{"compound": "Au3Si", "space_group": "No. 25", "method": "DFT (PBEsol)", "mean density of states in a window of roughly ±0.2 eV centred on E_F [states/eV per atom]": 0.295, "Fermi-surface average of v_F [10⁵ m/s]": 9.424}
{"compound": "Ag2InZr", "space_group": "No. 99", "method": "DFT (PBEsol)", "θ_D from elastic constants [K]": 222.7}
{"compound": "AgAuCs6O2", "space_group": "No. 187", "method": "hybrid DFT (HSE06)", "lattice parameter a [Å]": 8.211, "lattice parameter c [Å]": 7.218, "D_calc [g/cm^3]": 4.470, "average nearest-neighbor distance [Å]": 3.076}
{"compound": "AlLaS2", "space_group": "No. 31", "method": "HISS", "calculated bandgap energy [eV]": 1.97}
{"compound": "Ag8BC3", "space_group": "Pm-3m", "method": "DFT (PBEsol)", "mean density of states in a window of roughly ±0.4 eV centred on E_F [states/eV per atom]": 0.504, "largest normal-mode wavenumber at the simulation cell's Brillouin-zone center [cm⁻¹]": 312.8}
{"compound": "diphosphorus triselenide (P2Se3)", "space_group": "No. 164", "system": "at the lattice parameters of As2Se3", "method": "rev-vdW-DF2", "remark": "without LO-TO splitting", "highest phonon wavenumber at q = 0 (without LO–TO splitting) [cm⁻¹]": 321}
{"compound": "Ge2NiPtSi2", "space_group": "No. 166", "method": "PBEsol+DMFT", "largest long-lived d-shell local moment in the paramagnetic state [Bohr magnetons]": 0.019, "largest instantaneous d-shell magnetic moment [Bohr magnetons]": 0.988, "quasiparticle mass renormalization": 1.057}
{"compound": "Hg3S7Zn4", "space_group": "No. 119", "method": "DFT (r2SCAN)", "calculated smallest direct gap [eV]": 1.069}
{"compound": "D022 tantalum trialuminide", "space_group": "No. 139", "system": "+2% equibiaxial strain in (001), other strain components zero", "method": "HISS+SOC", "lowest Γ-point phonon frequency excluding acoustic modes (imaginary reported as negative) [cm⁻¹]": 164.0}
{"compound": "CsLiP2Zn2", "space_group": "No. 164", "method": "vdW-DF", "effective mass of electrons [m₀]": 0.12}
{"compound": "VPt2Se4Te2", "space_group": "C2/m", "method": "SCAN+rVV10", "net magnetization [μB per atom]": 0.20}
{"compound": "Cd2MgSTe2", "space_group": "No. 119", "method": "rSCAN", "formation enthalpy [eV atom⁻¹]": -0.77}
{"compound": "WMo2Cr", "space_group": "F-43m", "system": "-2.25% biaxial strain in the (001) plane", "method": "DFT (PBEsol)", "lowest Γ-point phonon frequency excluding acoustic modes (imaginary reported as negative) [cm⁻¹]": 180.2}
{"compound": "Hf2TiInC", "space_group": "P4/mmm", "method": "PET-OMat-S (machine-learned potential)", "lowest Γ-point phonon frequency excluding acoustic modes (imaginary reported as negative) [cm⁻¹]": 122.5}
{"compound": "ZnC4H4Se4", "space_group": "No. 5", "method": "DFT (PBEsol)", "formation enthalpy [eV atom⁻¹]": 0.08}
{"compound": "GaIn3P3Sb", "space_group": "No. 6", "method": "DFT (PBEsol)", "lowest Γ-point phonon frequency excluding acoustic modes (imaginary reported as negative) [cm⁻¹]": 31.31}